Computed values

1. triclinic CaF2·5H2O [P1, No. 1]: r²SCAN+D3 calculated direct gap E_g^dir 6.39 eV
2. hexagonal PbFe2O4 [P6322, No. 182]: r²SCAN+U atomic volume 15.4 Å³ per atom
3. triclinic ordered Na0.5Li0.5AsS2 [P1, No. 1]: r²SCAN crystal density 2.92 g cm⁻³, energy above the convex hull of competing phases 6 meV atom⁻¹, cohesive energy (E_coh) 3.23 eV per atom
4. trigonal LiMg3S2Br3 [P3m1, No. 156]: r²SCAN+rVV10 enthalpy of formation -1.63 eV per atom
5. rhombohedral K2ScCrO4 [R-3m, No. 166], transition: Curie: r²SCAN+U fit to orders, mean field Curie temperature T_C in the mean-field approximation (energy-mapping method) 68 K
6. orthorhombic YRhTe [Pnma, No. 62]: r²SCAN calculated band gap 0.00 eV
7. cubic scandium tantalate (ScTaO4) [F-43m, No. 216]: HSE enthalpy of formation -3.16 eV per atom
8. MnTeO3 [Pnma]: r²SCAN+U+rVV10 enthalpy of formation -1.55 eV per atom
9. K2BaO2 [P-3m1]: PBE0 E_g^PBE0 4.48 eV
10. monoclinic CaFeVO5 [C2/c, No. 15]: r²SCAN crystal density 3.85 g cm⁻³, cohesive energy (E_coh) 5.77 eV per atom
11. hexagonal Ba2AgO2Cl [P63/mmc, No. 194]: r²SCAN+rVV10 crystal density 4.86 g cm⁻³, energy above the convex hull of competing phases 29 meV atom⁻¹, cohesive energy (E_coh) 4.71 eV per atom
12. hexagonal CsYBr3 [P63/mmc, No. 194]: r²SCAN+rVV10 total magnetic moment per atom 0.00 μB/atom
13. trigonal Co3Be2Si [P-3m1, No. 164]: r²SCAN crystal density 6.80 g cm⁻³, energy above the convex hull of competing phases 11 meV atom⁻¹, cohesive energy (E_coh) 4.83 eV per atom, Fermi-level density of states 0.24 per eV per atom
14. tetragonal lutetium oxyiodide (LuOI) [P4/nmm, No. 129]: r²SCAN+D4 total magnetic moment per atom 0.00 μB/atom
15. orthorhombic perovskite sodium tantalate [Pnma, No. 62]: HSE calculated band gap 4.21 eV; vs observed: band gap 4.0 eV (perovskite, powder, solid-state synthesis at 850 °C)
16. Na3MgHP2O8 [P-1]: HSE calculated direct gap E_g^dir 6.94 eV